- Nb3PbS6 [No. 193]: r2SCAN least plasma energy over polarisations 0.55 eV, share of sunlight that a flat surface absorbs 67 %, transmittance of daylight through a film 200 nm thick 0.0 %, ratio of the second-greatest to the greatest of the three principal plasma energies 1, reflectance at 555 nm 35 %, plasmonic quality −ε1/ε2 at 555 nm 0.00
- Al2Th2C3 [No. 12], wavelength: 633, thickness: 10: r2SCAN least plasma energy over polarisations 1.33 eV, reflectance at 633 nm 48 %, plasmonic quality −ε1/ε2 at 633 nm 0.00, lightness L* 72, redness a* 2, yellowness b* 2